First-principles data

Task: estimate the DFT-PBEsol result for Mo₃V₂ (space group R3̄m, rhombohedral).
Answer: compression modulus 249 GPa

Task: estimate the DFT-HSE06 result for VNb₄Ge (space group Amm2, orthorhombic) (remark: doubtful: the cell is unstable against strain in DFT).
Answer: compression modulus 188 GPa

Q: What does DFT-PBEsol give for Cu₂Pt₂Ba (space group I4/mmm, tetragonal)?
A: The compression modulus is 105 GPa.

Task: estimate the PET-OMAD-S (machine-learned potential) result for ZnNb₅ (space group Cmmm, orthorhombic).
Answer: compression modulus 148 GPa

Q: What does DFT-PBEsol give for HgMgC₄N₄S₄ (space group I4̄, tetragonal)?
A: The compression modulus is 5 GPa.

Task: estimate the DFT-PBEsol result for BeCsAs (space group P4/nmm, tetragonal).
Answer: compression modulus 11 GPa

Q: What does SOGGA give for Zn₃HgS₂Se₂ (space group Pm, monoclinic)?
A: The compression modulus is 68 GPa.

Q: What does PET-OMat-S (machine-learned potential) give for W2IrRh (space group P4/mmm)?
A: The compression modulus is 307 GPa.

Task: estimate the DFT-r2SCAN result for In3Al2GaSb6 (space group C2/m).
Answer: compression modulus 59 GPa

Task: estimate the DFT-PBEsol result for ZrMgO₃ (space group R3c, rhombohedral).
Answer: compression modulus 158 GPa

Task: estimate the rVV10 result for As₄Se₃ (space group R3̄m, rhombohedral).
Answer: compression modulus 44 GPa

Q: What does DFT-PBEsol give for PdSr₂H₄ (space group I4/mmm, tetragonal)?
A: The compression modulus is 42 GPa.